DFT results

compound, system, theory, remark, result
"freestanding Hf0.5Zr0.5O2 membrane with (100) faces and 6 cation layers, derived from the centrosymmetric Pbcn polymorph", "indexed on a 4.9 × 5.7 × 5.2 Å cell, Hf and Zr in alternate planes, with 1 × (O replaced by 2 F) on each face per 30 Å² cell", r2SCAN+rVV10, not checked against measurements; the k-mesh can miss a band edge, "EA (bulk band edge, mean of both faces) 3.50 eV"
amorphous Ga-Zn-O with Ga:Zn = 1:2, "O atom (bonded to 1 Ga and 3 Zn; 3.42 Å from the defect) at interstitial H (charge +1; as a hydroxyl; nearest metals Zn at 2.3 Å, Zn at 2.5 Å, Ga at 2.6 Å, Zn at 2.8 Å and Zn at 2.9 Å)", DFT-r2SCAN, "not checked against measurements; a learned potential made the glass; without the cell's charged background, about 0.2 eV higher per unit of positive charge; with the core hole its sign may differ", "O 1s binding energy shift without final-state effects, relative to the O average in the defect-free film 0.01 eV; initial-state O 1s core-level binding energy shift relative to the same atom in the defect-free structure 0.21 eV"
amorphous In-Ga-Zn oxide (In:Ga:Zn = 5:1:3), "Zn atom (bonded to 4 O; 2.65 Å from the defect) at interstitial H (charge -1; as a hydroxyl; nearest metals Zn at 2.6 Å, In at 2.6 Å, Ga at 2.6 Å, Zn at 2.6 Å and Ga at 2.7 Å)", DFT-r2SCAN, "such values missed their lab check; a learned potential made the glass; it may ionize in a larger cell; metals trap two of the electrons, and in HSE06 such forms are almost never as stable as charge +1; includes a lasting rearrangement of the glass", ⁶⁷Zn quadrupolar coupling constant C_Q 24.2 MHz; electric field gradient asymmetry parameter 0.26
the reaction OCFO* → CFO* + O* on Ir(100), -, harmonic transition-state theory on RPBE//rev-vdW-DF2, -, log10 of the forward rate coefficient in s⁻¹ at 200 °C 2.5; log10 of the forward rate coefficient in s⁻¹ at 300 °C 4.1; log10 of the forward rate coefficient in s⁻¹ at 400 °C 5.3; log10 of the backward rate constant in site⁻¹ s⁻¹ at 300 °C and unit coverages 5.3